Calculations on Zn4Hg2S5Se (#156) with HSEsol yield a calculated band gap of 0.78 eV.

With DFT-PBEsol, we obtain for TaCo2 (#65) a D(E) averaged from about 0.2 eV below to about 0.2 eV above E_F of 0.544 states/eV per atom.

Calculations on In5GaP4Sb2 (#25) (-0.8% biaxial strain in the (010) plane) with DFT-PBEsol yield a total energy per atom referenced to zero strain of 1.274 meV per atom and an average in-plane stress (σ_xx + σ_yy)/2 (tensile > 0) of -0.913 GPa.

Calculations on Hf4MnRh3 (#123) (+2.4% uniaxial strain along [110]) with DFT-r2SCAN yield a D(E) averaged from about 0.2 eV below to about 0.2 eV above E_F of 0.542 states/eV per atom, a total energy per atom referenced to zero strain of 5.374 meV per atom and an applied uniaxial stress (σ > 0 for tension) of 4.209 GPa.

With AM05, we obtain for YPd2Sn2 (#129) a D(E) averaged from about 0.2 eV below to about 0.2 eV above E_F of 0.522 states/eV per atom.

With OFR2, we obtain for LaIrSi (#198) (at 2 GPa) a D(E) averaged from about 0.4 eV below to about 0.4 eV above E_F of 0.385 states/eV per atom.

Calculations on PbHgTe2 (#38) with vdW-DF2 (remark: doubtful) yield a mean Fermi speed of 4.141 10⁵ m/s.

Calculations on Bi2SO6 (#64) with DFT-PBEsol yield a volume of 11.7 Å³/atom.

Calculations on SrPb2SnTe4 (P4/mmm) (+0.75% shear strain between [110] and [001]) with DFT-r2SCAN yield a nearest-neighbor distance averaged over all atoms of 3.238 Å, a smallest first-neighbour distance of tin of 3.205 Å and a distance from Sn to its farthest first-shell neighbor of 3.268 Å.

With DD-r²SCANH, we obtain for WMo2Se6 (#187) (+3% biaxial strain in the (0001) plane, other dimensions held) a calculated band gap of 1.13 eV.

Calculations on Sb2As2Te3 (Pm) with r²SCAN+D3(BJ) yield a volume of 28.8 Å³/atom.

With DFT-PBEsol, we obtain for CaCdMo2O8 (#82) a VRH shear modulus G of 29.43 GPa, a Hill-averaged Young's modulus of 79.76 GPa, a second-order elastic constant C11 of 147.5 GPa, a second-order elastic constant C12 of 73.89 GPa and a second-order elastic constant C13 of 63.29 GPa.

Calculations on hexagonal FeGe (P6/mmm) with RPA@PBEsol (remark: doubtful: it includes the strain energy of another functional's geometry) yield an E_form of -0.05 eV per atom.

With DFT-PBEsol, we obtain for Cr3Zn (Cmmm) a K_0 of 222 GPa.

Calculations on Pb4Sn2S3Se3 (Cm) with optB88-vdW yield a reciprocal of the direction-averaged inverse hole effective mass of 0.170 m_0.

Calculations on Hf4MnPd3 (#123) (on the lattice of Ti4MnPd3) with r²SCAN+rVV10 yield a D(E) averaged from about 0.2 eV below to about 0.2 eV above E_F of 0.678 states/eV per atom.